DFT results

| Crystal | Symmetry | Method | Atomic volume [Å³ per atom] |
|---|---|---|---|
| SrCaNbTiO6 | Pmmm | PBE | 12.6 |
| Al4P3Sb | R3m | GFN1-xTB (tight binding) | 22.4 |